- orthorhombic CoRu$_3$Hf$_4$ (No. 47), (001) in-plane biaxial strain of -1%: LDA near-Fermi-level density of states (DOS, window half-width ≈ 0.2 eV) 0.599 states/eV per atom, maximum spin magnetic moment on a single atom 0.000 Bohr magnetons